HSE06 ΔSCF on r²SCAN geometries run on a-InGaZnO4 obtained at a quenching rate of 270 K ps⁻¹, Zn atom (neighbours O at 1.97, 2.01, 2.06 and 2.08 Å; nearest metal Ga at 2.84 Å; 2.54 Å from the defect) at an O vacancy (charge +2; the missing O was bonded to 2 In and 2 Zn; nearest metals In at 2.4 Å, Zn at 2.4 Å, In at 2.4 Å, Zn at 2.5 Å and Zn at 3.2 Å) (remark: not checked against measurements; a learned potential made the glass; without the cell's charged background, about 0.2 eV higher per unit of positive charge) finished: ΔE_B(Zn 2p) with respect to the pristine-film Zn average = 0.83 eV
DFT-r2SCAN run on Si (Fd-3m, No. 227), positive (interstitial-type) Frank partial with an W interstitial, Burgers vector 1/3⟨111⟩, line along ⟨110⟩, fault plane (111), core structure: 5/7 ring, with every atom fourfold, one defect per 15.4 Å of line (remark: this method missed its lab check) finished: segregation energy to the dislocation for charge state 0, sign chosen so that positive means attraction = 1.22 eV
PBE0-D3(BJ)//ωB97X-D3(BJ) run on gas-phase ion-pair formation e⁻ + InO(OH) → InO⁺ (as loosely held pieces) + OH⁻ + e⁻ (remark: not checked against measurements) finished: reaction threshold energy from thermochemistry at 0 K = 10.14 eV
ωB97M(2)//PBE0-D3(BJ) run on gas-phase reaction AlH2(EtCp) → AlH2 + EtCp (remark: not checked against measurements) finished: molar enthalpy of reaction at 298 K = 341.7 kJ/mol
B2GP-PLYP-D3(BJ)//ωB97X-D3(BJ) run on gas-phase DEA reaction MoCl2Br + e⁻ → MoClBr + Cl⁻ (remark: not checked against measurements) finished: reaction threshold energy from thermochemistry at 0 K = 0.48 eV
DFT-r2SCAN run on beta-N4Si3 (P6_3/m, No. 176), substitutional potassium on the silicon site (K_{Si}) (remark: this charge state isn't settled) finished: shortest K–N bond length, q = -3 = 2.43 Å, displacement of K from the lattice site in charge state -3 = 2.33 Å
ωB97M-V//ωB97X-D3(BJ) run on gas-phase dissociation CuCp(OH2)⁻ (in loosely held pieces) → Cu(OH2) + Cp⁻ (remark: not checked against measurements) finished: E_diss at 0 K = 1.49 eV
DFT-r2SCAN run on Si2Ti (Fddd, No. 70), Pt dissolved, element-rich limits at μ_i = μ_i(pure element) or where a vacancy formation energy reaches zero, other compounds neglected (remark: not checked against measurements) finished: Q_int (equilibrium, Ti-rich, from the most stable site) = 2.77 eV, Q_int (equilibrium, Si-rich, from the most stable site) = 2.93 eV
PW6B95-D3(BJ)//ωB97X-D3(BJ) run on reactant complex of the gas-phase abstraction MoH2Cp2 + CH3 → MoHCp2 + CH4, doublet spin state (remark: not checked against measurements) finished: H − H(separated reactants) at 298 K = -5.2 kJ/mol
scalar-relativistic LDA run on pair of neutral S and Te atoms in vacuum, ΔE = E_pair − ΣE_atom, lowest electronic state identified (remark: not checked against measurements) finished: pair interaction energy at an interatomic distance of 2.2 Å = -4.856 eV
r²SCAN ΔSCF on r²SCAN+rVV10 geometries run on bare, unpassivated (100) TiN, surface Ti atom (bonded to 5 N, and to S of the adsorbate; 0.1 Å below the adsorbate-free surface's top heavy atom) beside intact adsorbed H2S, 0.86 nm⁻² coverage (remark: its lab check passed, but had no case like this; its calibration, in a metal, may not carry over) finished: Ti 2p3/2 binding energy (referenced to the Fermi level, calibrated to one measured line) = 454.79 eV
r²SCAN+rVV10 run on isolated AlN(100) slab of 8 cation planes built from the B1 (Fm-3m) phase, pristine surface (remark: not checked against measurements; the k-mesh can miss a band edge) finished: depth of the bulk conduction band minimum below the mean vacuum level of the two faces = -0.72 eV
PBEsol on HSE06 geometries run on β-CSi, substitutional nitrogen on the carbon site next to a vacancy on the carbon sublattice (N_{C}–V_{C}), 3C polytype, charge 0, spin 1/2, about Cs symmetry, nucleus: Si with 4 C at 1.88 to 1.89 Å, 3.05 Å from the atom with the most spin, mean of 2 alike (remark: the isotropic part lacks core polarization) finished: ²⁹Si isotropic hyperfine coupling constant = -7.43 MHz, ²⁹Si dipolar hyperfine coupling T (A∥ = a_iso + 2T) = -1.51 MHz
scalar-relativistic LDA run on pair of neutral O and As atoms in vacuum, lowest electronic state found, classical scattering, repulsive part of the potential, vs. center-of-mass energy (remark: not checked against measurements) finished: σ_m at 100 eV = 2.43 Å², σ_m at 300 eV = 1.44 Å², σ_m at 1000 eV = 0.676 Å², σ_m at 3000 eV = 0.303 Å²
rev-vdW-DF2//r²SCAN+rVV10 run on initially bare monoclinic ZrO2 (-111) surface after exchanging 1.5 O nm⁻² for 2 Cl apiece, reaction O(surface) + Cl2(g) → 2 Cl(surface) + 1/2 O2(g), 1.33 nm^2 surface supercell (remark: not checked against measurements) finished: mean differential reaction energy over the range from zero to this coverage = -1.33 eV
r²SCAN+rVV10 run on free-standing (001) slab of polar orthorhombic (Pca21) HfO2 with 8 cation layers, polar c axis, bare surfaces, positive and negative faces defined by the polarization before relaxation (remark: not checked against measurements; the film left that phase as it relaxed, and what it became depends on the search) finished: cation interlayer distance d_7,8, counted from the positive polar face = 2.631 Å